* CaLaPd4Ge4 [C2/m, #12], +3% uniaxial strain along [010]: PBE D(E) averaged from about 0.2 eV below to about 0.2 eV above E_F 0.521 states/eV per atom
* hcp Tc: WC+SOC D(E) averaged from about 0.2 eV below to about 0.2 eV above E_F 0.961 states/eV per atom, Fermi-surface average of v_F 5.112 10⁵ m/s
* Ta2WCN2 [Amm2, #38], +2.4% biaxial strain in the (100) plane, other dimensions held: r²SCAN D(E) averaged from about 0.2 eV below to about 0.2 eV above E_F 0.048 states/eV per atom
* LiScAuSn [F-43m, #216]: PBEsol D(E) averaged from about 0.2 eV below to about 0.2 eV above E_F 0.535 states/eV per atom, Fermi-surface average of v_F 4.149 10⁵ m/s
* Ru3Co2Ni [P4/mmm, #123]: LDA D(E) averaged from about 0.2 eV below to about 0.2 eV above E_F 1.656 states/eV per atom, spin polarization P close to the Fermi level -36.37 %, maximum local spin moment 1.235 μB
* Cu2CdSnO4 [P4mm, #99]: r²SCAN+rVV10 D(E) averaged from about 0.2 eV below to about 0.2 eV above E_F 0.276 states/eV per atom, spin polarization P close to the Fermi level -21.77 %
* VN [P63/mmc, #194], -0.5% biaxial strain in the (0001) plane: PBEsol D(E) averaged from about 0.2 eV below to about 0.2 eV above E_F 0.369 states/eV per atom, Fermi-surface average of v_F 2.808 10⁵ m/s, strain-induced change in total energy 1.007 meV/atom, ⟨σ_∥⟩ (tension positive) -3.880 GPa
* CdSnSeTe [P3m1, #156]: PBE D(E) averaged from about 0.2 eV below to about 0.2 eV above E_F 0.060 states/eV per atom
* InTlSe2 [I4/mcm, #140]: PBE+D3 D(E) averaged from about 0.2 eV below to about 0.2 eV above E_F 0.287 states/eV per atom
* V4CN3 [P3m1, #156], at 4.5 GPa: LDA D(E) averaged from about 0.2 eV below to about 0.2 eV above E_F 0.725 states/eV per atom
* KLiBr3 [R-3c, #167]: revPBE+D3(BJ) D(E) averaged from about 0.2 eV below to about 0.2 eV above E_F 1.113 states/eV per atom
* rammelsbergite (NiAs2): r²SCAN+rVV10 D(E) averaged from about 0.2 eV below to about 0.2 eV above E_F 0.354 states/eV per atom
* Ti2CdN2 [P4mm, #99]: PBE D(E) averaged from about 0.2 eV below to about 0.2 eV above E_F 0.518 states/eV per atom
* rock-salt InN [Fm-3m, #225]: PBEsol D(E) averaged from about 0.2 eV below to about 0.2 eV above E_F 0.021 states/eV per atom
* CaGa2 [R-3m, #166], on the lattice of CaSi2: PBEsol D(E) averaged from about 0.2 eV below to about 0.2 eV above E_F 0.764 states/eV per atom, Fermi-surface average of v_F 5.353 10⁵ m/s, Drude plasma energy ħω_p averaged over directions 5.901 eV, basal-plane Drude plasma energy ħω_p 6.658 eV, c-axis Drude plasma frequency 3.977 eV, ⟨ρλ⟩ (orientational average) 10.02 10⁻¹⁶ Ω m²
* TiW [Cmmm, #65]: PBE D(E) averaged from about 0.2 eV below to about 0.2 eV above E_F 1.403 states/eV per atom, Fermi-surface average of v_F 3.972 10⁵ m/s
* Pt2GeSi [P21/m, #11], +1% biaxial strain in the (001) plane, other dimensions held: r²SCAN D(E) averaged from about 0.2 eV below to about 0.2 eV above E_F 0.234 states/eV per atom
* MnP-type PdSi [Pnma], +2.4% biaxial strain in the (010) plane: revPBE D(E) averaged from about 0.2 eV below to about 0.2 eV above E_F 0.275 states/eV per atom
* HfNbSeSTe2, sheet, +4.8% uniaxial strain in its plane, at right angles to a shortest lattice vector: LDA (remark: doubtful) D(E) averaged from about 0.2 eV below to about 0.2 eV above E_F 0.635 states/eV per atom
* SiC [Pmma]: LAK D(E) averaged from about 0.2 eV below to about 0.2 eV above E_F 0.168 states/eV per atom, Fermi-surface average of v_F 8.481 10⁵ m/s
* 1T-VTe2, +1% uniaxial strain along [0001]: r²SCAN+rVV10 D(E) averaged from about 0.2 eV below to about 0.2 eV above E_F 0.638 states/eV per atom, Fermi-surface average of v_F 2.640 10⁵ m/s, spin polarization P close to the Fermi level 71.59 %, maximum local spin moment 1.512 μB
* Au3PTe4 [I-42m, #121]: r²SCAN D(E) averaged from about 0.2 eV below to about 0.2 eV above E_F 0.278 states/eV per atom
* NbWS4, sheet: PBE+SOC D(E) averaged from about 0.2 eV below to about 0.2 eV above E_F 0.445 states/eV per atom
* Ba2TiRuO6 [Amm2, #38], +1.5% biaxial strain in the (001) plane: PBE (remark: doubtful) D(E) averaged from about 0.2 eV below to about 0.2 eV above E_F 0.383 states/eV per atom, maximum local spin moment 0.406 μB
* TiN, on the lattice of ZrN: PBEsol D(E) averaged from about 0.2 eV below to about 0.2 eV above E_F 0.593 states/eV per atom, Fermi-surface average of v_F 5.427 10⁵ m/s
* TiNbC2 [P4/mmm, #123]: r²SCAN D(E) averaged from about 0.2 eV below to about 0.2 eV above E_F 0.307 states/eV per atom, Fermi-surface average of v_F 6.615 10⁵ m/s
* TaMoN [P3m1, #156]: LDA D(E) averaged from about 0.2 eV below to about 0.2 eV above E_F 0.640 states/eV per atom, Fermi-surface average of v_F 5.424 10⁵ m/s
* Li4AuInSn2 [R-3m, #166]: PBE D(E) averaged from about 0.2 eV below to about 0.2 eV above E_F 0.312 states/eV per atom
* TiPt2S3Se3 [P3m1, #156]: PBEsol D(E) averaged from about 0.2 eV below to about 0.2 eV above E_F 0.183 states/eV per atom
* Hf5MoC4 [P-3m1]: PBE (remark: doubtful: the k-mesh, or the interpolation on it, may be too coarse) D(E) averaged from about 0.2 eV below to about 0.2 eV above E_F 0.381 states/eV per atom
* Pt3Se4Te2 [P-3m1, #164], +1.5% biaxial strain in the (0001) plane, other dimensions held: PBE+D3(BJ) (remark: doubtful: the k-mesh, or the interpolation on it, may be too coarse) D(E) averaged from about 0.2 eV below to about 0.2 eV above E_F 0.302 states/eV per atom
* Nb2W3 [Fmmm, #69]: PBEsol D(E) averaged from about 0.2 eV below to about 0.2 eV above E_F 0.501 states/eV per atom